## Br2 I1 Sn1 in C2/m, no. 12
rev-vdW-DF2 results
mean atomic volume: 42.4 Å³ per atom

## Hf2 W7 in P-3m1, no. 164
PET-OMat-S (machine-learned potential) results
mean atomic volume: 17.0 Å³ per atom

## chalcopyrite cadmium germanium arsenide, at a pressure of 0.5 GPa
DFT-HSE06 results
mean atomic volume: 25.1 Å³ per atom

## Sn3S2Se in C2/c
PET-OMAD-S (machine-learned potential) results
mean atomic volume: 24.5 Å³ per atom

## Hf6CN2 in P-31m, -1.5% biaxial strain in the (10-10) plane
DFT-HSE06 results
mean atomic volume: 15.5 Å³ per atom

## Fe3 Mn2 Pd3 in Pmmm, no. 47, (001) plane strained biaxially by +1.6%
DFT-PBEsol results
remark: not the ground state
mean atomic volume: 13.4 Å³ per atom

## Rb2ZnSnTe4 in I-42m, -0.5% uniaxial strain along [001]
DFT-r2SCAN results
mean atomic volume: 35.9 Å³ per atom

## Au3Cu2 in R-3m
DFT-PBEsol results
mean atomic volume: 15.0 Å³ per atom

## CsRbBa2P2 in P-4m2
MS-B86bl results
mean atomic volume: 41.8 Å³ per atom

## SrPd2GaAl in I-4m2
DFT-HSE06 results
mean atomic volume: 20.4 Å³ per atom

## Cl5 H1 Si2 in P2_1/c, no. 14, at a pressure of 0.5 GPa
rVV10 results
mean atomic volume: 24.3 Å³ per atom

## Bi1 Fe1 O6 Ti2 in I4mm, no. 107
DFT-r2SCAN results
mean atomic volume: 14.2 Å³ per atom